Simulation summary

Calculations on the Co₂Cu₂Ni (110) surface (I4mm) (3.5 Å slab) with MACE-MPA-0 (machine-learned potential) yield a surface energy per unit area of 1.9 J/m^2.
With DFT-PBEsol, we obtain for a neutral vacancy on the H sublattice in AgCoH₆K₂ (P-3m1) (30 atoms/cell) a total magnetization of the cell of 1 Bohr magnetons and a maximum local spin moment of 0.455 Bohr magnetons.
With PET-OMAD-S (machine-learned potential), we obtain for AlCa₂Rh (R3m) a compression modulus of 32 GPa.
With DFT-r2SCAN, we obtain for Pb substituting for In in HInO2 (P213) (1 in 8) a total magnetization of the cell of 0.969 Bohr magnetons and a maximum local spin moment of 0.185 Bohr magnetons.
With DFT-PBEsol, we obtain for neutral Si on the Ta site in HfSi₂Ta₂W (Fmm2) (36 atoms per supercell, pure elements as reference) an E_form of 1.8 eV.
With DFT-r2SCAN, we obtain for the Cu₂GaNi₃ (100) surface (Cmmm) (5.5 Å slab) (remark: doubtful) a DOS near E_F (about ±0.2 eV) of 0.883 states/eV per atom.
With TM, we obtain for Ge on the Al site (14-fold site) in Al₃Fe₄Si (P4/mmm) (1/12 substitution) a DOS near E_F (about ±0.4 eV) of 0.907 states/eV per atom, a spin polarization near E_F of -43.13 %, a total magnetization of the cell of 5.477 Bohr magnetons and a maximum local spin moment of 0.691 Bohr magnetons.
With DFT-r2SCAN, we obtain for Ru on the Fe site (site 1 of 2) in AlFe₆Ge (P-6m2) (1/18 substitution) a DOS near E_F (about ±0.4 eV) of 0.582 states/eV per atom, a spin polarization near E_F of -35.95 %, a total magnetization of the cell of 43.3 Bohr magnetons and a maximum local spin moment of 2.717 Bohr magnetons.
Calculations on N on the O site (site 2 of 2) in AuLa₂LiO₂Te₂ (P-4m2) (1/8 substitution) with r²SCAN+D3(BJ) yield a calculated largest eigenvalue gap in the neighborhood of the Fermi level of 1.556 eV and a calculated occupied-unoccupied gap of 0.000 eV.
With DFT (LDA), we obtain for Al₂NiRh (P4/mmm) a DOS near E_F (about ±0.4 eV) of 0.461 states/eV per atom.
Calculations on the (100) surface of TaPd2 (Immm) (7.1 Å film) with HISS+SOC yield a DOS near E_F (about ±0.2 eV) of 0.571 states/eV per atom.
With DFT-r2SCAN, we obtain for Fr2TaCl6 (Fm-3m) a DOS near E_F (about ±0.2 eV) of 1.327 states/eV per atom.